Relaxed structures from a DFT study of an adlayer of Me-amd on Al/Cu-terminated η2-CuAl(001) (axes b < c < a)

They can include metastable forms and reference structures, such as a clean host or a free molecule. Learned potentials proposed many of the starting structures, and made any amorphous part.

A slab (Al72C20Cu66H45N10), relaxed in rev-vdW-DF2 with the first 96 atoms held:
213
Lattice="12.7364 0 0 -3.9308 11.6078 0 0 0 30" pbc="T T F"
Al 2.988 1.012 6
Al 9.356 1.012 6
Cu 0.957 2.48 6.026
Cu 7.325 2.48 6.026
Al 1.677 4.881 6
Al 8.045 4.881 6
Cu -0.354 6.35 6.026
Cu 6.015 6.35 6.026
Al 0.367 8.75 6
Al 6.735 8.75 6
Cu -1.664 10.219 6.026
Cu 4.704 10.219 6.026
Al 0.236 0.08 6.053
Al 6.604 0.08 6.053
Al -1.074 3.949 6.053
Al 5.294 3.949 6.053
Al -2.385 7.819 6.053
Al 3.984 7.819 6.053
Cu 3.058 3.192 7.314
Cu 9.426 3.192 7.314
Cu 1.748 7.061 7.314
Cu 8.116 7.061 7.314
Cu 0.438 10.931 7.314
Cu 6.806 10.931 7.314
Cu 5.284 1.789 7.399
Cu 11.652 1.789 7.399
Cu 3.973 5.659 7.399
Cu 10.341 5.659 7.399
Cu 2.663 9.528 7.399
Cu 9.031 9.528 7.399
Al 0.909 2.464 8.638
Al 7.277 2.464 8.638
Al -0.401 6.334 8.638
Al 5.967 6.334 8.638
Al -1.711 10.203 8.638
Al 4.657 10.203 8.638
Al 3.487 1.181 8.86
Al 9.855 1.181 8.86
Al 2.177 5.05 8.86
Al 8.545 5.05 8.86
Al 0.866 8.919 8.86
Al 7.235 8.919 8.86
Al 4.754 3.767 9.083
Al 11.123 3.767 9.083
Al 3.444 7.636 9.083
Al 9.812 7.636 9.083
Al 2.134 11.505 9.083
Al 8.502 11.505 9.083
Cu 1.69 0.572 10.321
Cu 8.059 0.572 10.321
Cu 0.38 4.442 10.321
Cu 6.748 4.442 10.321
Cu -0.93 8.311 10.321
Cu 5.438 8.311 10.321
Cu 2.605 3.039 10.406
Cu 8.974 3.039 10.406
Cu 1.295 6.908 10.406
Cu 7.663 6.908 10.406
Cu -0.015 10.777 10.406
Cu 6.353 10.777 10.406
Al 3.986 1.35 11.72
Al 10.354 1.35 11.72
Al 0.37 2.282 11.668
Al 6.738 2.282 11.668
Cu 4.707 3.75 11.694
Cu 11.075 3.75 11.694
Al 2.676 5.219 11.72
Al 9.044 5.219 11.72
Al -0.941 6.151 11.668
Al 5.427 6.151 11.668
Cu 3.397 7.62 11.694
Cu 9.765 7.62 11.694
Al 1.366 9.088 11.72
Al 7.734 9.088 11.72
Al -2.251 10.02 11.668
Al 4.117 10.02 11.668
Cu 2.086 11.489 11.694
Cu 8.455 11.489 11.694
Cu 1.75 0.593 12.982
Cu 8.119 0.593 12.982
Cu 0.44 4.462 12.982
Cu 6.808 4.462 12.982
Cu -0.87 8.331 12.982
Cu 5.498 8.331 12.982
Cu 2.666 3.059 13.067
Cu 9.034 3.059 13.067
Cu 1.355 6.928 13.067
Cu 7.723 6.928 13.067
Cu 0.045 10.798 13.067
Cu 6.413 10.798 13.067
Al 4.659 3.734 14.305
Al 11.028 3.734 14.305
Al 3.349 7.604 14.305
Al 9.717 7.604 14.305
Al 2.039 11.473 14.305
Al 8.407 11.473 14.305
Al -1.802 10.159 14.49
Al 7.279 2.448 14.611
Al 0.863 2.481 14.562
Al -0.403 6.332 14.618
Al 5.927 6.313 14.578
Al 4.647 10.182 14.601
Al 3.485 1.147 14.71
Al 9.835 1.168 14.727
Al 2.159 5.039 14.72
Al 8.499 5.027 14.714
Al 0.829 8.944 14.703
Al 7.217 8.909 14.714
Cu 1.297 0.471 16.032
Cu 10.476 5.654 16.017
Cu 7.657 0.379 16.127
Cu 5.462 1.867 16.073
Cu 11.808 1.869 16.081
Cu 6.285 4.25 16.133
Cu 4.116 5.753 16.094
Cu -1.421 8.136 16.145
Cu 5.028 8.151 16.135
Cu 2.807 9.581 16.072
Cu 9.198 9.628 16.083
Cu -0.06 4.292 16.15
Al 8.885 7.286 16.994
Al -1.086 10.447 17.088
Cu 9.759 1.061 17.221
Cu 3.385 1.282 17.183
Cu 8.385 4.811 17.19
Cu 1.988 5.137 17.199
Cu 0.733 8.72 17.152
Cu 7.086 9.004 17.186
Al 1.288 2.594 17.419
Al 1.567 11.352 17.394
Al 10.527 3.572 17.502
Al 6.259 6.357 17.469
Al 2.925 7.54 17.53
Al 8.046 11.421 17.517
Al 7.546 2.376 17.599
Al 4.189 3.724 17.55
Al -0.242 6.363 17.56
Al 4.918 10.218 17.559
H -1.198 8.328 19.203
N 0.129 0.008 19.301
N 0.918 2.224 19.304
N -1.179 6.244 19.317
N 1.84 11.498 19.322
N 10.934 3.978 19.402
N 5.952 6.112 19.384
H 0.908 9.625 19.371
H 8.424 9.591 19.404
N 7.046 1.869 19.471
N 4.7 4.109 19.464
N 3.231 7.893 19.457
H 6.874 7.983 19.5
N 4.59 9.826 19.471
H 1.763 6.415 19.616
H 5.702 11.585 19.642
H 10.552 1.942 19.695
H 3.72 2.273 19.728
H 2.078 3.945 19.706
H 8.2 3.582 19.805
C 0.731 1.043 19.91
H 0.36 4.149 19.902
C 6.376 0.847 20.033
C -1.607 5.17 19.993
C -1.328 7.549 19.969
C 8.972 10.331 20.007
C 1.175 3.44 20.077
C 5.364 5.116 20.059
C 3.944 8.833 20.099
H -2.734 9.952 20.117
C 1.105 10.467 20.055
C 6.698 7.112 20.152
C 10.81 2.827 20.298
C 4.212 3.045 20.346
C 2.438 6.975 20.281
C 5.348 10.772 20.297
C 7.634 2.838 20.39
H -2.331 7.675 20.409
H 0.121 10.835 20.408
H 7.692 6.732 20.462
H 11.753 2.615 20.822
H 3.055 6.228 20.809
H -0.568 7.728 20.754
H 6.242 10.308 20.753
H 5.028 2.565 20.889
H 1.659 10.068 20.917
H 6.874 3.381 20.965
H 1.813 7.506 21.021
H 6.164 7.462 21.045
H 8.507 10.38 21.008
H 8.319 2.362 21.106
H 10.041 2.963 21.065
H 3.486 3.405 21.09
H 4.746 11.227 21.098
H 1.268 3.28 21.16
C 1.268 0.816 21.311
H -2.059 11.504 21.324
C 10.883 5.269 21.486
C 6.264 0.745 21.55
H 1.912 1.632 21.649
C 5.475 5.167 21.579
C 4.016 8.779 21.618
H 9.824 5.068 21.723
H 5.22 0.567 21.845
H 6.517 5.333 21.888
H -1.592 6.249 21.892
H 2.915 11.499 21.927
H 0.46 0.677 22.048
H -1.257 4.513 22.018
H 4.895 6.013 21.976
H 3.853 7.768 21.999
H 4.984 9.134 21.988
H 6.617 1.634 22.076
H 5.113 4.264 22.074
H 3.241 9.415 22.078

A slab (Al72C20Cu66H45N10), relaxed in rev-vdW-DF2 with the first 96 atoms held:
213
Lattice="12.7364 0 0 -3.9308 11.6078 0 0 0 30" pbc="T T F"
Al 2.988 1.012 6
Al 9.356 1.012 6
Cu 0.957 2.48 6.026
Cu 7.325 2.48 6.026
Al 1.677 4.881 6
Al 8.045 4.881 6
Cu -0.354 6.35 6.026
Cu 6.015 6.35 6.026
Al 0.367 8.75 6
Al 6.735 8.75 6
Cu -1.664 10.219 6.026
Cu 4.704 10.219 6.026
Al 0.236 0.08 6.053
Al 6.604 0.08 6.053
Al -1.074 3.949 6.053
Al 5.294 3.949 6.053
Al -2.385 7.819 6.053
Al 3.984 7.819 6.053
Cu 3.058 3.192 7.314
Cu 9.426 3.192 7.314
Cu 1.748 7.061 7.314
Cu 8.116 7.061 7.314
Cu 0.438 10.931 7.314
Cu 6.806 10.931 7.314
Cu 5.284 1.789 7.399
Cu 11.652 1.789 7.399
Cu 3.973 5.659 7.399
Cu 10.341 5.659 7.399
Cu 2.663 9.528 7.399
Cu 9.031 9.528 7.399
Al 0.909 2.464 8.638
Al 7.277 2.464 8.638
Al -0.401 6.334 8.638
Al 5.967 6.334 8.638
Al -1.711 10.203 8.638
Al 4.657 10.203 8.638
Al 3.487 1.181 8.86
Al 9.855 1.181 8.86
Al 2.177 5.05 8.86
Al 8.545 5.05 8.86
Al 0.866 8.919 8.86
Al 7.235 8.919 8.86
Al 4.754 3.767 9.083
Al 11.123 3.767 9.083
Al 3.444 7.636 9.083
Al 9.812 7.636 9.083
Al 2.134 11.505 9.083
Al 8.502 11.505 9.083
Cu 1.69 0.572 10.321
Cu 8.059 0.572 10.321
Cu 0.38 4.442 10.321
Cu 6.748 4.442 10.321
Cu -0.93 8.311 10.321
Cu 5.438 8.311 10.321
Cu 2.605 3.039 10.406
Cu 8.974 3.039 10.406
Cu 1.295 6.908 10.406
Cu 7.663 6.908 10.406
Cu -0.015 10.777 10.406
Cu 6.353 10.777 10.406
Al 3.986 1.35 11.72
Al 10.354 1.35 11.72
Al 0.37 2.282 11.668
Al 6.738 2.282 11.668
Cu 4.707 3.75 11.694
Cu 11.075 3.75 11.694
Al 2.676 5.219 11.72
Al 9.044 5.219 11.72
Al -0.941 6.151 11.668
Al 5.427 6.151 11.668
Cu 3.397 7.62 11.694
Cu 9.765 7.62 11.694
Al 1.366 9.088 11.72
Al 7.734 9.088 11.72
Al -2.251 10.02 11.668
Al 4.117 10.02 11.668
Cu 2.086 11.489 11.694
Cu 8.455 11.489 11.694
Cu 1.75 0.593 12.982
Cu 8.119 0.593 12.982
Cu 0.44 4.462 12.982
Cu 6.808 4.462 12.982
Cu -0.87 8.331 12.982
Cu 5.498 8.331 12.982
Cu 2.666 3.059 13.067
Cu 9.034 3.059 13.067
Cu 1.355 6.928 13.067
Cu 7.723 6.928 13.067
Cu 0.045 10.798 13.067
Cu 6.413 10.798 13.067
Al 4.659 3.734 14.305
Al 11.028 3.734 14.305
Al 3.349 7.604 14.305
Al 9.717 7.604 14.305
Al 2.039 11.473 14.305
Al 8.407 11.473 14.305
Al 4.566 10.162 14.489
Al 0.912 2.449 14.619
Al 7.253 2.482 14.592
Al -0.45 6.312 14.567
Al 5.964 6.33 14.612
Al -1.728 10.189 14.598
Al 9.846 1.141 14.725
Al 3.465 1.168 14.727
Al 2.132 5.028 14.716
Al 8.524 5.038 14.73
Al 0.848 8.91 14.696
Al 7.197 8.943 14.702
Cu 4.121 5.651 16.015
Cu 1.276 0.383 16.138
Cu 7.651 0.469 16.059
Cu 5.439 1.854 16.09
Cu 11.814 1.876 16.079
Cu -0.074 4.262 16.124
Cu 10.48 5.758 16.091
Cu 4.953 8.135 16.149
Cu -1.356 8.154 16.12
Cu 2.825 9.618 16.058
Cu 9.174 9.585 16.072
Cu 6.321 4.282 16.154
Al 2.535 7.274 16.977
Al 5.282 10.463 17.084
Cu 3.365 1.095 17.217
Cu 9.721 1.33 17.205
Cu 2.032 4.792 17.19
Cu 8.38 5.061 17.225
Cu 7.101 8.747 17.152
Cu 0.713 8.971 17.156
Al -0.082 6.385 17.433
Al 7.92 11.36 17.394
Al 7.574 2.555 17.533
Al 4.19 3.585 17.489
Al 6.187 6.364 17.547
Al 9.27 7.526 17.524
Al -1.435 10.222 17.547
Al 1.619 11.37 17.491
Al 1.139 2.382 17.615
Al 10.596 3.755 17.569
H 2.575 9.406 19.128
H 5.248 8.312 19.208
N -0.348 6.2 19.35
N 5.289 6.226 19.309
N 2.502 11.488 19.273
N 8.162 11.511 19.327
N 7.125 2.128 19.41
N 4.578 3.982 19.391
N 9.604 7.888 19.449
H 0.586 8.067 19.424
H 7.283 9.615 19.373
N 0.596 1.903 19.487
N 11.114 4.218 19.46
N -1.794 9.839 19.455
H 3.223 0.005 19.625
H 3.72 2.096 19.635
H 8.173 6.373 19.616
H 7.848 4.066 19.713
H 9.966 2.497 19.775
H 1.693 3.649 19.836
C 2.669 10.176 19.908
C -0.075 0.879 20.043
C 6.869 0.936 19.974
C -0.95 5.226 20.042
C 4.838 5.157 19.983
C 5.143 7.527 19.973
C 0.401 7.211 20.095
C -2.438 8.845 20.086
C 7.434 10.47 20.052
C 4.229 2.855 20.252
C 7.428 3.24 20.31
C 8.827 6.961 20.279
C -1.077 10.811 20.284
C 1.146 2.885 20.414
C 10.527 3.237 20.368
H 1.391 6.835 20.421
H 4.149 7.643 20.436
H 3.665 10.066 20.368
H 6.428 10.813 20.368
H 5.11 2.369 20.692
H 5.916 7.711 20.742
H 1.901 9.964 20.677
H 6.533 3.624 20.818
H 9.457 6.237 20.824
H -0.194 10.37 20.784
H 11.284 2.692 20.942
H 7.971 10.098 20.936
H 0.368 3.399 20.986
H 8.18 7.485 21.005
H -0.137 7.588 20.976
H 1.839 2.427 21.134
H 8.15 2.968 21.085
H 3.562 3.138 21.07
H 9.84 3.707 21.084
H -1.714 11.276 21.053
C 7.12 0.768 21.463
C 4.582 5.302 21.475
C -0.226 0.791 21.557
C -0.833 5.304 21.56
C -2.377 8.818 21.605
H 8.201 0.645 21.662
H 3.506 5.46 21.671
H 11.461 0.605 21.826
H 0.217 5.444 21.854
H -1.381 6.176 21.944
H 5.127 6.151 21.897
H 2.672 11.501 21.867
H 6.785 1.647 22.028
H 4.882 4.404 22.027
H -2.599 7.829 22.012
H -1.391 9.127 21.97
H -3.11 9.513 22.045
H -3.575 11.555 21.956
H 0.106 1.688 22.084
H -1.216 4.423 22.078

A slab (Al72C20Cu66H45N10), relaxed in rev-vdW-DF2 with the first 96 atoms held:
213
Lattice="12.7364 0 0 -3.9308 11.6078 0 0 0 30" pbc="T T F"
Al 2.988 1.012 6
Al 9.356 1.012 6
Cu 0.957 2.48 6.026
Cu 7.325 2.48 6.026
Al 1.677 4.881 6
Al 8.045 4.881 6
Cu -0.354 6.35 6.026
Cu 6.015 6.35 6.026
Al 0.367 8.75 6
Al 6.735 8.75 6
Cu -1.664 10.219 6.026
Cu 4.704 10.219 6.026
Al 0.236 0.08 6.053
Al 6.604 0.08 6.053
Al -1.074 3.949 6.053
Al 5.294 3.949 6.053
Al -2.385 7.819 6.053
Al 3.984 7.819 6.053
Cu 3.058 3.192 7.314
Cu 9.426 3.192 7.314
Cu 1.748 7.061 7.314
Cu 8.116 7.061 7.314
Cu 0.438 10.931 7.314
Cu 6.806 10.931 7.314
Cu 5.284 1.789 7.399
Cu 11.652 1.789 7.399
Cu 3.973 5.659 7.399
Cu 10.341 5.659 7.399
Cu 2.663 9.528 7.399
Cu 9.031 9.528 7.399
Al 0.909 2.464 8.638
Al 7.277 2.464 8.638
Al -0.401 6.334 8.638
Al 5.967 6.334 8.638
Al -1.711 10.203 8.638
Al 4.657 10.203 8.638
Al 3.487 1.181 8.86
Al 9.855 1.181 8.86
Al 2.177 5.05 8.86
Al 8.545 5.05 8.86
Al 0.866 8.919 8.86
Al 7.235 8.919 8.86
Al 4.754 3.767 9.083
Al 11.123 3.767 9.083
Al 3.444 7.636 9.083
Al 9.812 7.636 9.083
Al 2.134 11.505 9.083
Al 8.502 11.505 9.083
Cu 1.69 0.572 10.321
Cu 8.059 0.572 10.321
Cu 0.38 4.442 10.321
Cu 6.748 4.442 10.321
Cu -0.93 8.311 10.321
Cu 5.438 8.311 10.321
Cu 2.605 3.039 10.406
Cu 8.974 3.039 10.406
Cu 1.295 6.908 10.406
Cu 7.663 6.908 10.406
Cu -0.015 10.777 10.406
Cu 6.353 10.777 10.406
Al 3.986 1.35 11.72
Al 10.354 1.35 11.72
Al 0.37 2.282 11.668
Al 6.738 2.282 11.668
Cu 4.707 3.75 11.694
Cu 11.075 3.75 11.694
Al 2.676 5.219 11.72
Al 9.044 5.219 11.72
Al -0.941 6.151 11.668
Al 5.427 6.151 11.668
Cu 3.397 7.62 11.694
Cu 9.765 7.62 11.694
Al 1.366 9.088 11.72
Al 7.734 9.088 11.72
Al -2.251 10.02 11.668
Al 4.117 10.02 11.668
Cu 2.086 11.489 11.694
Cu 8.455 11.489 11.694
Cu 1.75 0.593 12.982
Cu 8.119 0.593 12.982
Cu 0.44 4.462 12.982
Cu 6.808 4.462 12.982
Cu -0.87 8.331 12.982
Cu 5.498 8.331 12.982
Cu 2.666 3.059 13.067
Cu 9.034 3.059 13.067
Cu 1.355 6.928 13.067
Cu 7.723 6.928 13.067
Cu 0.045 10.798 13.067
Cu 6.413 10.798 13.067
Al 4.659 3.734 14.305
Al 11.028 3.734 14.305
Al 3.349 7.604 14.305
Al 9.717 7.604 14.305
Al 2.039 11.473 14.305
Al 8.407 11.473 14.305
Al 0.826 2.419 14.497
Al 7.264 2.449 14.607
Al -0.43 6.345 14.577
Al 5.96 6.319 14.605
Al -1.707 10.208 14.625
Al 4.612 10.182 14.575
Al 3.444 1.204 14.718
Al 9.835 1.17 14.707
Al 2.175 5.016 14.715
Al 8.524 5.041 14.716
Al 0.845 8.906 14.727
Al 7.187 8.897 14.704
Cu -0.003 4.337 16.049
Cu 9.164 9.527 15.999
Cu 7.644 0.414 16.129
Cu 5.418 1.847 16.087
Cu 11.819 1.879 16.065
Cu 6.337 4.254 16.132
Cu 4.147 5.748 16.08
Cu 10.508 5.712 16.074
Cu -1.364 8.142 16.138
Cu 4.963 8.128 16.129
Cu 2.795 9.628 16.09
Cu 1.19 0.387 16.183
Al 7.583 11.16 16.996
Al 1.558 2.7 17.102
Cu 3.352 0.948 17.173
Cu 9.704 1.261 17.175
Cu 8.458 4.875 17.192
Cu 2.071 5.156 17.196
Cu 7.06 8.707 17.171
Cu 0.664 9.003 17.216
Al 4.205 3.643 17.421
Al 9.175 7.414 17.384
Al 10.684 3.646 17.508
Al -0.034 6.463 17.491
Al 4.949 10.24 17.458
Al 1.624 11.407 17.542
Al 7.528 2.467 17.563
Al 6.255 6.274 17.584
Al 2.859 7.612 17.551
Al -1.582 10.182 17.581
H 11.292 1.73 19.31
N -1.125 3.795 19.285
N 4.514 3.829 19.348
N 9.503 7.748 19.293
N -2.481 9.972 19.347
H 3.594 1.953 19.418
N -0.496 6.061 19.359
N 4.634 10.018 19.37
N 5.85 0.161 19.472
H 9.506 0.274 19.478
H 1.95 0.388 19.488
N 7.231 2.077 19.479
N 5.754 5.835 19.479
N 3.354 8.036 19.453
H 8.422 3.784 19.634
H -0.542 8.132 19.621
H 0.448 10.294 19.622
H 8.336 6.032 19.692
H 2.235 6.285 19.731
H 10.061 5.799 19.793
H 6.697 7.682 19.779
C -0.627 4.854 19.938
C 9.67 8.912 19.932
C 11.723 2.502 19.965
C 5.104 4.803 20.049
C 9.265 6.51 20.034
C 4.022 9.04 20.048
C 6.567 1.099 20.113
H 0.041 2.226 20.144
C 3.784 2.802 20.094
C 5.384 11.017 20.135
C -2.505 11.236 20.088
C -0.451 7.23 20.244
H -3.533 11.605 20.244
C 8.018 3.003 20.298
C 2.82 6.998 20.334
C 1.105 10.868 20.294
H 2.798 3.172 20.439
C 6.23 6.885 20.382
H 6.37 10.628 20.457
H 8.883 2.508 20.777
H 3.615 6.432 20.83
H 0.482 7.322 20.809
H 11.187 2.48 20.931
H 5.409 7.332 20.947
H 1.706 10.128 20.851
H 4.336 2.417 20.962
H -1.277 7.219 20.971
H 0.461 11.414 21.006
H 4.846 11.38 21.02
H 7.425 3.501 21.081
H 6.972 6.524 21.11
H 9.232 6.632 21.126
H 2.171 7.408 21.121
H -2.004 11.164 21.07
C 9.159 9.087 21.349
H 0.538 3.851 21.445
C -0.193 4.672 21.378
H 8.564 10.009 21.412
C 6.628 1.066 21.632
C 5.009 4.708 21.567
C 4.119 9.104 21.57
H 8.518 8.262 21.667
H 0.271 5.573 21.787
H 5.594 3.852 21.934
H 3.97 4.534 21.882
H 5.156 9.284 21.883
H 6.388 0.079 22.035
H 7.62 1.356 21.998
H -1.043 4.395 22.024
H 3.526 9.945 21.957
H 5.908 1.772 22.076
H 5.376 5.596 22.084
H 3.767 8.2 22.069
H -2.751 9.191 22.073

A slab (Al72C20Cu66H45N10), relaxed in rev-vdW-DF2 with the first 96 atoms held:
213
Lattice="12.7364 0 0 -3.9308 11.6078 0 0 0 30" pbc="T T F"
Al 2.988 1.012 6
Al 9.356 1.012 6
Cu 0.957 2.48 6.026
Cu 7.325 2.48 6.026
Al 1.677 4.881 6
Al 8.045 4.881 6
Cu -0.354 6.35 6.026
Cu 6.015 6.35 6.026
Al 0.367 8.75 6
Al 6.735 8.75 6
Cu -1.664 10.219 6.026
Cu 4.704 10.219 6.026
Al 0.236 0.08 6.053
Al 6.604 0.08 6.053
Al -1.074 3.949 6.053
Al 5.294 3.949 6.053
Al -2.385 7.819 6.053
Al 3.984 7.819 6.053
Cu 3.058 3.192 7.314
Cu 9.426 3.192 7.314
Cu 1.748 7.061 7.314
Cu 8.116 7.061 7.314
Cu 0.438 10.931 7.314
Cu 6.806 10.931 7.314
Cu 5.284 1.789 7.399
Cu 11.652 1.789 7.399
Cu 3.973 5.659 7.399
Cu 10.341 5.659 7.399
Cu 2.663 9.528 7.399
Cu 9.031 9.528 7.399
Al 0.909 2.464 8.638
Al 7.277 2.464 8.638
Al -0.401 6.334 8.638
Al 5.967 6.334 8.638
Al -1.711 10.203 8.638
Al 4.657 10.203 8.638
Al 3.487 1.181 8.86
Al 9.855 1.181 8.86
Al 2.177 5.05 8.86
Al 8.545 5.05 8.86
Al 0.866 8.919 8.86
Al 7.235 8.919 8.86
Al 4.754 3.767 9.083
Al 11.123 3.767 9.083
Al 3.444 7.636 9.083
Al 9.812 7.636 9.083
Al 2.134 11.505 9.083
Al 8.502 11.505 9.083
Cu 1.69 0.572 10.321
Cu 8.059 0.572 10.321
Cu 0.38 4.442 10.321
Cu 6.748 4.442 10.321
Cu -0.93 8.311 10.321
Cu 5.438 8.311 10.321
Cu 2.605 3.039 10.406
Cu 8.974 3.039 10.406
Cu 1.295 6.908 10.406
Cu 7.663 6.908 10.406
Cu -0.015 10.777 10.406
Cu 6.353 10.777 10.406
Al 3.986 1.35 11.72
Al 10.354 1.35 11.72
Al 0.37 2.282 11.668
Al 6.738 2.282 11.668
Cu 4.707 3.75 11.694
Cu 11.075 3.75 11.694
Al 2.676 5.219 11.72
Al 9.044 5.219 11.72
Al -0.941 6.151 11.668
Al 5.427 6.151 11.668
Cu 3.397 7.62 11.694
Cu 9.765 7.62 11.694
Al 1.366 9.088 11.72
Al 7.734 9.088 11.72
Al -2.251 10.02 11.668
Al 4.117 10.02 11.668
Cu 2.086 11.489 11.694
Cu 8.455 11.489 11.694
Cu 1.75 0.593 12.982
Cu 8.119 0.593 12.982
Cu 0.44 4.462 12.982
Cu 6.808 4.462 12.982
Cu -0.87 8.331 12.982
Cu 5.498 8.331 12.982
Cu 2.666 3.059 13.067
Cu 9.034 3.059 13.067
Cu 1.355 6.928 13.067
Cu 7.723 6.928 13.067
Cu 0.045 10.798 13.067
Cu 6.413 10.798 13.067
Al 4.659 3.734 14.305
Al 11.028 3.734 14.305
Al 3.349 7.604 14.305
Al 9.717 7.604 14.305
Al 2.039 11.473 14.305
Al 8.407 11.473 14.305
Al -1.811 10.168 14.492
Al 0.9 2.477 14.619
Al 7.26 2.452 14.608
Al -0.404 6.327 14.598
Al 5.934 6.323 14.589
Al 4.642 10.209 14.606
Al 3.466 1.141 14.731
Al 9.827 1.171 14.737
Al 2.155 5.044 14.718
Al 8.511 5.023 14.694
Al 7.211 8.907 14.713
Al 0.829 8.958 14.703
Cu 10.472 5.721 15.985
Cu 1.26 0.447 16.105
Cu 5.457 1.791 16.087
Cu 11.79 1.879 16.093
Cu -0.063 4.279 16.147
Cu 6.294 4.286 16.124
Cu 4.142 5.659 16.08
Cu -1.381 8.137 16.127
Cu 4.987 8.175 16.131
Cu 2.843 9.528 16.057
Cu 9.172 9.657 16.078
Cu 7.617 0.449 16.157
Al 8.873 7.399 16.981
Cu 0.838 8.647 17.141
Al -1.055 10.37 17.085
Cu 3.352 1.166 17.219
Cu 9.68 1.26 17.231
Cu 2.063 4.845 17.194
Cu 8.342 5.022 17.158
Cu 7.001 9.089 17.177
Al 10.503 3.703 17.433
Al 1.619 11.184 17.447
Al 4.269 3.503 17.477
Al -0.069 6.348 17.507
Al 6.205 6.514 17.5
Al 2.974 7.277 17.531
Al 4.855 10.388 17.549
Al 7.911 11.431 17.515
Al 1.155 2.484 17.609
Al 7.526 2.627 17.593
N -0.997 6.43 19.249
H 8.867 9.457 19.211
N 10.753 4.305 19.309
H -0.278 8.389 19.301
N 8.717 11.538 19.33
N 4.776 3.509 19.39
N 5.817 6.575 19.419
N 4.227 10.243 19.415
N 1.955 10.884 19.374
N 0.481 2.202 19.473
N 6.896 2.482 19.471
H 2.81 4.163 19.483
H 7.89 6.356 19.541
N 3.516 7.081 19.459
H 4.029 0.218 19.602
H 8.422 1.08 19.709
H 10.171 2.345 19.696
H 1.619 7.878 19.742
H 6.285 10.086 19.663
H 0.735 4.256 19.764
C -1.752 5.503 19.852
C -0.918 7.732 19.91
C 0.228 1.017 20.049
H -1.899 8.231 19.96
C 8.928 10.241 19.982
C 3.038 10.411 20.012
C 5.803 2.99 20.064
C 4.661 6.761 20.076
C 10.088 3.337 20.165
C 3.574 3.767 20.168
C 7.023 6.358 20.219
C 0.777 11.189 20.193
C 7.7 1.62 20.336
H 9.021 3.583 20.25
C 2.3 7.195 20.265
C 5.383 10.035 20.289
C 0.575 3.355 20.372
H 1.774 6.225 20.357
H -2.811 10.186 20.451
H 0.206 10.287 20.481
H 3.189 2.827 20.601
H 7.022 5.379 20.734
H 7.06 0.894 20.839
H 5.393 9.048 20.773
H 8.169 10.004 20.751
H -0.498 7.666 20.931
H -0.345 3.502 20.95
H 3.698 4.5 20.975
H 7.185 7.154 20.97
H 4.969 0.126 21.115
H 8.255 2.151 21.126
H 1.395 3.266 21.1
H 5.466 10.817 21.067
H 10.519 3.269 21.18
C 10.383 5.848 21.202
H 9.972 6.865 21.19
H 2.465 7.6 21.269
H 9.578 5.168 21.49
C 2.928 10.107 21.497
C 0.332 0.912 21.557
C 5.73 2.936 21.582
C 4.696 6.612 21.594
H 3.652 9.346 21.8
H 1.925 9.754 21.759
H 1.385 0.999 21.88
H 5.31 1.977 21.93
H 5.406 5.834 21.891
H 8.74 11.576 21.939
H -0.217 1.731 22.04
H 6.725 3.034 22.031
H 5.092 3.723 21.99
H -1.583 5.823 21.993
H 3.722 6.361 22.02
H 5.041 7.542 22.077
H 3.132 11.002 22.109
